Calculated properties

| Crystal | Space group | System | Theory | Remark | Result |
|---|---|---|---|---|---|
| Cu3TeS3Cl (11-20) surface | R3m, #160 | terminated by Cu over 2 S, from the bulk band edges | HSE06 | - | electron affinity 4.3 eV |
| indium gallium antimonide InGa2Sb3 | Cc, #9 | point defect Sb_In, growth conditions most conducive to defect formation | r²SCAN+rVV10 with HSE06 band edges | further charges may be stable | formation energy (charge +2, Fermi level at VBM) 0.90 eV; formation energy (charge +1, Fermi level at VBM) 1.14 eV |
| wolframite indium niobate (0 0 1) surface | - | terminated by O over O and InNb, from the bulk band edges | r²SCAN | - | electron affinity 3.6 eV |
| intermetallic Zr5Ga (1 1 0) surface | Cmmm, #65 | terminated by half a plane of Zr over Zr and Zr | r²SCAN | - | isotropic surface stress f (tensile positive) 2.4 N/m |
| MgCrO4 | Cmcm | Fe on Mg's site | r²SCAN with HSE06 band edges | further charges may be stable | N_unpaired (q = +2) 4; N_unpaired (q = +1) 5; N_unpaired (q = 0) 4 |
| cubic indium oxide | - | (Si_In + Zn_In) complex | HSE06 | - | binding energy for (Si_In-Zn_In)⁺¹ from Si_In⁺¹ + Zn_In⁰ (isolated defects minus complex) 0.74 eV; binding energy for (Si_In-Zn_In)⁰ from Si_In⁺¹ + Zn_In⁻¹ (isolated defects minus complex) 0.60 eV |
| HfZrO4 (HZO) | Pc, #7 | (F_O + Sr_Hf) complex, ordered alloy phase | PBE0 | the host may rearrange around F_O–Sr_Hf(+2); the host may rearrange around Sr_Hf(+1) | binding energy for (F_O-Sr_Hf)⁺² from F_O⁺¹ + Sr_Hf⁺¹ (isolated defects minus complex) 0.38 eV |
| intermetallic Ba3Au4In4 (0 0 1) surface | Immm, #71 | terminated by Au over 2 In | r²SCAN | - | isotropic surface stress f (tensile positive) -0.5 N/m |
| Ga2Te5 (digallium pentatelluride) | I4/m, #87 | point defect Br_Te, 8h site at (0.19, 0.33, 0) | r²SCAN+rVV10 with HSE06 band edges | further charges may be stable | N_unpaired (q = +1) 0.00; N_unpaired (q = 0) 1 |
| Y2NiMnO6 | P21/c | (010) surface, ending in O over O and Y, from the bulk band edges | r²SCAN+U | - | ionisation energy 6.3 eV |
| scandium aluminum nitride Sc6Al2N | Fm-3m, #225 | (1 1 0) surface plane, terminated by half a plane of Sc over Sc2Al2N | r²SCAN | - | isotropic surface stress f (tensile positive) 0.9 N/m |
| monoclinic zirconia | P2_1/c, #14 | (Mg_Zr + Nb_Zr) complex | PBE0 | the host may rearrange around Mg_Zr–Nb_Zr(+2); the host may rearrange around Mg_Zr–Nb_Zr(+1) | (+2/+1) CTL above the VBM 0.92 eV |